Ag3Sb (silver antimonide) (space group Cmcm, no. 63), element: Sb
functional: r2SCAN, calibrated
isomer shift of ¹²¹Sb: -1.76 mm/s

RbSb2O3Br (space group Fmm2, no. 42), element: Sb
functional: r2SCAN+rVV10, calibrated
isomer shift of ¹²¹Sb: -2.12 mm/s